Sr-doped tetragonal (P42/nmc) HfO2 with Sr on 3.12% of cation sites and compensating vacancies on 1.56% of O sites, in-plane cell vectors of the polar phase's (001) plane scaled by -3% biaxial strain, own orientation of lowest energy, one special quasi-random Hf31SrO63 cell
functional: r2SCAN
remark: not checked against measurements; the tetragonal cell is distorted, and is tetragonal only on average
minimum pseudocubic lattice parameter: 4.884 Å
length of the middle pseudocubic axis: 5.101 Å
longest edge of the pseudocubic cell: 5.272 Å

gas-phase ion-pair formation e⁻ + SiMe2Et → SiMe2⁻ + C2H5⁺ + e⁻
functional: ωB97M-V//ωB97X-D3(BJ)
remark: not checked against measurements
thermochemical threshold at 0 K: 10.06 eV

Mo adatom on a free-standing 1H-MoS2 monolayer with a single top-side S vacancy, biaxially stretched by 4%, at the energy maximum along the penetration reaction coordinate
functional: r²SCAN+rVV10
remark: the top is a crossing of two electronic states; a lower path may be missing
E_def of the sheet: 3.73 eV

α-cristobalite SiO2(101) surface with 4.9 single silanol groups per nm², surface O atom (bonded to H and Si, and to Mg of the adsorbate; 0.1 Å below the adsorbate-free surface's top heavy atom) beside the adsorbed product of the step Mg-O-H* + Hf(NMe2)4 → Mg-O-Hf(NMe2)3* + HNMe2 (earlier: MgCp2 binds at O-H and loses Cp as CpH, then H2O replaces the grafted group's Cp with OH, releasing CpH), areal coverage of 0.61 per square nanometer
functional: r²SCAN+rVV10
remark: the product may have lower forms
bond length d(O-H): 0.97 Å
bond length d(O-Si): 1.67 Å
O(surface)-Mg(adsorbate) bond distance: 2.08 Å

bilayer of H-MoSTe (Te-Mo-S from the bottom) on MoSe2 in AbA AcA stacking, atomic planes listed from the bottom, A/B/C for anions, layers strained to share one in-plane unit cell
functional: r²SCAN+rVV10
remark: not checked against measurements
ΔE relative to AbA BaB stacking: 75.71 meV per unit cell
spacing of the atomic planes bounding the van der Waals gap: 4.017 Å
potential step (top vacuum minus bottom vacuum): -1443.3 mV

elementary step cyclo[CCCH2CHCHCCHCH]* + O* -> cyclo[CCCHCHCCHCHCH]* + OH* on the Rh(111) surface
functional: rev-vdW-DF2
remark: not checked against measurements
reaction energy E_rxn, non-interacting separate adsorbates: -0.03 eV

first transition state in the aqueous cleavage of the Si-C bond of Si(CH2SiH3)2(OH)-CH2SiH3 (a cluster model of SiC or SiCO) by HF, 3 further explicit waters, etchant at 1 mol/L, dissociative path; at this point: H transfer
functional: ωB97M-V/SMD//B3LYP-D4
bond order (Wiberg) of the Si–C linkage to the departing fragment: 0.54
IAO atomic charge at the Si centre: 1.63 e
IAO partial charge of the leaving carbon atom: -1.09 e

gaseous WO(OH), name: hydroxooxotungsten
functional: B2GP-PLYP-D3(BJ)//ωB97X-D3(BJ)
remark: not checked against measurements; a ground state's spin is unsure
EA_adiab: 1.43 eV
anion VDE: 1.51 eV

diamond cubic Si in Fd-3m, N on Si's site next to Sn on Si's site, charge 0, spin 1/2, about C3v symmetry, nucleus: Si with 1 N at 1.87 Å and 3 Si at 2.36 to 2.43 Å, 3.61 Å from the atom with the most spin, mean of 3 alike
functional: DD-PBE0 on HSE06 geometries
net spin within the atom's Voronoi cell: 0.032 electrons

ruthenium in P63/mmc, under uniaxial tension along [10-11], all other stress components relaxed
functional: r2SCAN
length of the most stretched Ru–Ru bond at 0% tensile strain: 2.641 Å
length of the most stretched Ru–Ru bond at 1% tensile strain: 2.665 Å
length of the most stretched Ru–Ru bond at 2.5% tensile strain: 2.702 Å
length of the most stretched Ru–Ru bond at 5% tensile strain: 2.773 Å
length of the most stretched Ru–Ru bond at 7.5% tensile strain: 2.859 Å
length of the most stretched Ru–Ru bond at 8.8% tensile strain: 2.920 Å

InGaZnO4 in the amorphous phase, O atom (bonded to 4 Zn; 2.83 Å from the defect) at interstitial H (charge -1; as H on metal; nearest metals Zn at 1.7 Å, Zn at 1.7 Å, Zn at 2.6 Å, Zn at 2.8 Å and Zn at 3.3 Å)
functional: HSE06 on r²SCAN geometries
remark: such values missed their lab check; a learned potential made the glass; usually not the lowest form at this charge; includes a lasting rearrangement of the glass
¹⁷O QCC (C_Q): 2.98 MHz

the reaction N(CH3)3* → CH3N(CH2)CH3* + H* on Al/Ni-terminated NiAl(110)
functional: r²SCAN+rVV10//rev-vdW-DF2
remark: the same calculation in rev-vdW-DF2 missed its lab check
ETS − EIS, with the adsorbed reactant as initial state: 1.23 eV
transition-state energy relative to the gas-phase reactant: 0.13 eV

one Re atom on unsupported monolayer h-BN with a di-vacancy defect
functional: r²SCAN+rVV10
remark: not checked against measurements; assumes that the spin changes freely; leaving the opening costs more
permeation barrier across the sheet, referenced to the landing site: 0.90 eV

gaseous GaCl(NMe2)2
functional: PBE0-D3(BJ)
d_Ga-Cl (central atom-ligand bond): 2.145 Å
d_Ga-N (central atom-ligand bond): 1.799 Å
intrinsic atomic orbital (IAO) charge of the central Ga atom: 0.90 e
QTAIM charge on the central Ga: 1.64 e

near-interface trivalent germanium (two Ge back bonds, one O back bond), HfO2 on Ge(001), 0.4 Å into the Ge from interface 2, the lower (001) face of Ge against HfO2, total charge +1, reaction: Ge-H + H in a bond of the channel → bare Ge + H2
functional: r²SCAN + transition-state theory with a kT/h prefactor
remark: one path at one site in one model; an end point may not be fully relaxed; may include a change elsewhere in the stack; more than one step, with one saddle converged; not checked against measurements
log10 of the zero-point-energy-corrected forward reaction frequency in Hz (s⁻¹) at 125 °C: 5.4
log10 of the zero-point-energy-corrected forward reaction frequency in Hz (s⁻¹) at 400 °C: 8.7

zinc blende SiGe, point defect Si_i, an ordered alloy, charge +2, atom: Ge with 5 Si at 2.40 to 2.85 Å, 2.9 Å from the defect
functional: r²SCAN ΔSCF
remark: such values missed their lab check; one k-point can split like atoms by about 0.3 eV
ΔBE(Ge 2p) vs. defect-free bulk: 0.70 eV
initial-state component of the germanium 2p XPS chemical shift, referenced to the defect-free host: 0.79 eV
final-state term of the Ge 2p CLS (referenced to the defect-free bulk): -0.09 eV

isolated neutral Ag–La diatomic system, lowest-energy state found, zero impact parameter, as a function of c.m. collision energy
functional: scalar-relativistic Hartree-Fock
remark: not checked against measurements
distance of closest approach at 3 eV: 2.192 Å
distance of closest approach at 10 eV: 1.826 Å
distance of closest approach at 30 eV: 1.528 Å
distance of closest approach at 100 eV: 1.231 Å
distance of closest approach at 300 eV: 0.987 Å
distance of closest approach at 1000 eV: 0.730 Å

amorphous HfO2 surface bearing 6.7 OH groups per nm², tetrakis(dimethylamido)hafnium adsorbed on a full inhibitor layer of hexafluoroacetylacetone (enol) (bound by Hhfac + OH* → C5HO2F6* + H2O; 2.5 per nm²), 1.19 nm² periodic slab model
functional: transition-state theory on optB88-vdW//r²SCAN+rVV10
remark: not checked against measurements; one patch of a glass that a learned potential made; with estimated vibrations
log10(k_des/s⁻¹) for molecular desorption at 150 °C: 9.6
log10(k_des/s⁻¹) for molecular desorption at 250 °C: 11.4
log10(k_des/s⁻¹) for molecular desorption at 350 °C: 12.6

gas-phase reaction TiPhCl3 → TiCl3 + Ph
functional: a collision-limit estimate on ωB97M(2)//PBE0-D3(BJ)
remark: not checked against measurements
log10 k∞ (s⁻¹), upper bound, 200 °C: -10.7
log10 k∞ (s⁻¹), upper bound, 300 °C: -5.5
log10 k∞ (s⁻¹), upper bound, 400 °C: -1.9

hafnon (hafnium silicate), point defect Mg_Hf, Δμi = 0 for all elements, relative to the elemental phases
functional: r²SCAN with HSE06 band edges
remark: not checked against measurements
formation energy with the Fermi level at midgap: 4.22 eV
equilibrium charge state for a mid-gap Fermi level: -2 e

silver in Fm-3m, point defect Si_Ag
functional: RPBE + defect scattering theory
specific residual resistivity (dilute limit): 5.67 μΩ cm per at.%

one helium atom on defect-free free-standing single-layer hexagonal BN
functional: rev-vdW-DF2 on r²SCAN+rVV10 geometries
remark: r2SCAN+rVV10 missed its lab check on the few such cases measured; partly strain, at r2SCAN+rVV10's lattice constant
ETS − E_sheet − E_gas for permeation: 8.98 eV
diffusion barrier through the sheet, starting from the physisorption site: 9.00 eV

the reaction SiHCl* → SiCl* + H* on Ir(111)
functional: rev-vdW-DF2
remark: not checked against measurements
reaction energy E_rxn, non-interacting separate adsorbates: -0.73 eV

Si(NH2)2F-NHSiH3 cluster model of silicon nitride at the third transition state of Si–N cleavage by H3PO4(aq), 3 further explicit waters, etchant at 1 mol/L, associative path; at this point: Si-O forms
functional: ωB97M-V/SMD//B3LYP-D4
bond order (Wiberg) of the Si–N linkage to the departing fragment: 0.75
IAO atomic charge at the Si centre: 1.84 e
IAO partial charge of the leaving nitrogen atom: -1.20 e
Wiberg index for the partially formed Si-O bond: 0.14

clean InP(001)-2×4 with mixed dimers, reaction CBr4(g) → CBr3* + Br* (dissociative adsorption; CBr3 goes to the In atom and Br to the P atom) at the two atoms of one dimer (bare In and bare P), 2.77 nm² cell
functional: r²SCAN+rVV10
d(C–In) at the TS (bond formed): 3.63 Å
d(Br–P) at the TS (bond formed): 2.71 Å
TS bond length of the C–Br bond that is cleaved: 2.26 Å
lower limit of the transition-state imaginary frequency: 80 cm^-1

tungsten (110) substrate carrying an adsorbed layer of atomic zinc, periodic surface cell of 1.14 square nanometres
functional: rev-vdW-DF2
remark: lies above a mixture of thinner and denser layers in rev-vdW-DF2
work function Φ at 10.5 nm⁻²: 4.48 eV
layer-averaged Bader charge of the adsorbates at a surface density of 10.5 nm⁻²: -0.06 e
work function Φ at 16.7 nm⁻²: 4.66 eV
layer-averaged Bader charge of the adsorbates at a surface density of 16.7 nm⁻²: -0.04 e

hydrogen interstitial (H_i) in a-In-Ga-Zn-O with In:Ga:Zn = 3:1:2, mean over 3 sites with 1 In around the site, Fermi level at the conduction band minimum, against ½H2
functional: HSE06
remark: a learned potential made the glass; not checked against measurements
ΔEf for q = -1, considering only hydridic H for q = -1: 1.21 eV

bare CoSi2(111), ending in a Si-Co-Si trilayer, Cl atom (bonded to Ti; Cl-Ti 2.24 Å) of intact adsorbed TiCl4, coverage 0.91 per nm²
functional: r²SCAN ΔSCF on r²SCAN+rVV10 geometries
remark: its lab check passed, but had no case like this; at best metastable, as a reacted form is lower
EB(Cl 2p3/2) (EF = 0, calibrated to one experimental line): 197.86 eV

the reaction SiH4* + Cl* → SiH3* + HCl* on Si-terminated tetragonal WSi2(112)
functional: r²SCAN+rVV10//rev-vdW-DF2
remark: not checked against measurements
reaction energy E_rxn, non-interacting separate adsorbates: 0.70 eV

baddeleyite-type (P21/c) Hf0.5Zr0.5O2 with Sn substituting 6.25% of the cations and uncompensated vacancies on 3.12% of the O sites, relaxed lattice parameters and positions (zero stress), one Hf15Zr15Sn2O62 SQS, no configurational averaging
functional: r²SCAN+rVV10
ECN of Sn: 4.1
average length of bonds to Sn: 2.209 Å
ECN of Hf: 6.6
average length of bonds to Hf: 2.125 Å
ECN of Zr: 6.5
average length of bonds to Zr: 2.134 Å

clean RuAl(110), C atom (in C8H10O2Ru; bonded to 3 H and C; one of 2 alike) of reacted tricarbonyl(2,3-dimethylbutadiene)ruthenium (split into C8H10O2Ru (on Al and Ru) and CO (on Ru)), areal coverage of 1.00 per square nanometer
functional: r²SCAN ΔSCF on r²SCAN+rVV10 geometries
remark: not checked against measurements; other products may be lower; a charge-transfer final state, so the main line may lie higher
core-level C 1s binding-energy shift (relative to C bonded to 3 H and C in gaseous Ru(dmbd)(CO)3, after adding the adsorbate-free surface's work function): -1.52 eV
final-state (screening) part of the C 1s shift (relative to C bonded to 3 H and C in gaseous Ru(dmbd)(CO)3, after adding the adsorbate-free surface's work function): -1.49 eV

SiOCN glass (H atomic fraction 11%, model stoichiometry Si40O40N18C10H14), reaction Si-O + H2 → Si-H + H-O of one molecule with one Si-O bond, at a typical Si–O–Si linkage of 160°, breaking bond 1.63 Å, target Si bonded to 3 O and 1 C, leaving O to 2 Si
functional: transition-state theory on r²SCAN+rVV10
remark: not checked against measurements; the glass is a bond-switching model; no tunnelling or back reaction
log10 of the pre-exponential factor in s⁻¹ at 900 °C, including the zero-point contribution: 11.2